O-deficient site (V_O) with added F close to the a-SiO2/a-InGaZnO4 interface, 1.2 Å into the amorphous InGaZnO4 from interface 2 by r²SCAN (remark: one site in one model; includes a wider rearrangement of the stack; a lower structure may be missing; not checked against measurements) -> energy to release F to an interstitial site 5.1 Å into amorphous InGaZnO4, Fermi level at the VBM of amorphous InGaZnO4 2.27 eV